[DFT-LDA] MgCu2SiS2Se2 in Fmm2, (110) surface, 5.5 Å film (remark: doubtful: it includes the strain energy of another functional's geometry): surface energy = 0.8 J m⁻²
[PET-OMAD-S (machine-learned potential)] NbW3Mo6 in P21/m, (010) facet, 8.9 Å thick layer: surface energy = 3.1 J m⁻²
[HSE06 hybrid DFT] BaY2NiO5 in Immm, (100) facet, 3.7 Å thick layer (remark: not the ground state): surface energy = 1.0 J m⁻²
[MACE-MPA-0 (machine-learned potential)] Nb3VGa2C2 in P3m1, (11-20) surface, 7.7 Å film: surface energy = 2.2 J m⁻²
[r2SCAN+D4] hexagonal LaBr3, (0001) facet, 15.6 Å thick layer: surface energy = 0.4 J m⁻²
[GGA-PBEsol] AgCuAl in P21/m, (010) surface, 11.0 Å film: surface energy = 1.1 J m⁻²
[HSE06 hybrid DFT] Hf3Ir3GaGe2 in P-62m, (10-10) facet, 11.3 Å thick layer (remark: doubtful: it includes the strain energy of another functional's geometry): surface energy = 2.7 J m⁻²
[r2SCAN+D3(BJ)] MoRu6Al5 in Immm, (001) facet, 19.0 Å thick layer: surface energy = 2.9 J m⁻²
[r2SCAN meta-GGA] Sc2ZrN3 in P-3m1, (11-20) facet, 9.5 Å thick layer: surface energy = 3.0 J m⁻²
[r2SCAN+SOC] Y3N2 in R-3m, (11-20) facet, 3.5 Å thick layer (remark: doubtful: it includes the strain energy of another functional's geometry): surface energy = 1.0 J m⁻²
[PBEsol+SOC] B1 CeSb, (001) facet, 15.7 Å thick layer (remark: doubtful): surface energy = 0.7 J m⁻²
[r2SCAN meta-GGA] Al5P2As2Sb in Cm, (010) facet, 4.0 Å thick layer: surface energy = 0.7 J m⁻²